Ag2GeTe2S (Cmc21) was studied in r2SCAN and r2SCAN+rVV10, where its static dielectric constant equals 15.4.

Within r2SCAN and r2SCAN+rVV10, Ca1 Ge1 Sn2 Te4 (P2/m) (remark: has imaginary modes) is found to have an electronic permittivity of 26.7, a refractive index of 5.16, a birefringence of 0.280, a reflectance below the gap of 0.456, an electronic polarisability of 52.5 Å³ per formula unit and a highest polar longitudinal frequency of 199 cm-1.

Cu1 In1 Se4 Si1 (I-4) was studied in r2SCAN+rVV10 and r2SCAN (remark: signs depend on the cell's orientation), where its piezoelectric strain coefficient (d14) equals 3.5 pC/N, its piezoelectric strain coefficient (d15) equals 2.3 pC/N, its piezoelectric strain coefficient (d31) equals 3.7 pC/N and its piezoelectric strain coefficient (d36) equals 12.5 pC/N.

Within r2SCAN+U, Ba1 Co2 O5 Y1 (P1) is found to have a highest phonon frequency of 701 cm-1, a highest longitudinal phonon frequency at gamma of 697 cm-1, a mean phonon frequency of 288 cm-1, a Debye temperature of the mean phonon frequency of 553 K, a widest phonon gap of 18 cm-1 and a zero point energy of 53.6 meV/atom.

Ti1 W3 (Immm) was studied in r2SCAN meta-GGA, where its rms displacement along one axis at 298 K (Ti) equals 0.059 Å and its rms displacement along one axis at 298 K (W) equals 0.051 Å.

Within HSE06 + SOC, conduction-band electrons in barium metavanadate (BaV2O6) (C2/m) (remark: The electrons are so heavy that they may hop rather than move in bands, which the calculation assumes) is found to have a Seebeck coefficient at 900 K (doping 1e+18 per cm³) of -901 μV/K, a Seebeck coefficient at 900 K (doping 1e+19 per cm³) of -703 μV/K, a Seebeck coefficient at 900 K (doping 1e+20 per cm³) of -504 μV/K and a Seebeck coefficient at 900 K (doping 1e+21 per cm³) of -304 μV/K.

Conduction-band electrons in Ag2 Ba2 Hf1 Se5 (C2/m) was studied in HSE06 + SOC, where its Seebeck coefficient at 300 K (doping 1e+18 per cm³) equals -440 μV/K, its Seebeck coefficient at 300 K (doping 1e+19 per cm³) equals -248 μV/K, its Seebeck coefficient at 300 K (doping 1e+20 per cm³) equals -97 μV/K and its Seebeck coefficient at 300 K (doping 1e+21 per cm³) equals -17 μV/K.

Within r2SCAN+rVV10 and r2SCAN, In2 Se2 Te2 Zn1 (C2) is found to have an elastic constant (C46) of 0.2 GPa.

ordered Hg0.5Cd0.5Se (Pmn2_1) was studied in r2SCAN+rVV10, where its nearest neighbours (Cd–Se) equals 2.64 Å and its nearest neighbours (Hg–Se) equals 2.66 Å.

Within r2SCAN meta-GGA, Al1 S3 Y1 (Pnma) is found to have a highest phonon frequency of 421 cm-1, a highest longitudinal phonon frequency at gamma of 421 cm-1, a mean phonon frequency of 227 cm-1, a Debye temperature of the mean phonon frequency of 436 K, a widest phonon gap of 0 cm-1 and a zero point energy of 42.2 meV/atom.

Conduction-band electrons in Cu2 F8 Sr1 (I422) was studied in r2SCAN + SOC (remark: The electrons are so heavy that they may hop rather than move in bands, which the calculation assumes), where its Seebeck coefficient at 900 K (doping 1e+18 per cm³) equals -839 μV/K, its Seebeck coefficient at 900 K (doping 1e+19 per cm³) equals -643 μV/K, its Seebeck coefficient at 900 K (doping 1e+20 per cm³) equals -444 μV/K and its Seebeck coefficient at 900 K (doping 1e+21 per cm³) equals -245 μV/K.

Within r2SCAN meta-GGA, Bi1 Cs2 F6 Tl1 (Fm-3m) (remark: has imaginary modes) is found to have a most imaginary phonon frequency of -71 cm-1 and a highest phonon frequency of 457 cm-1.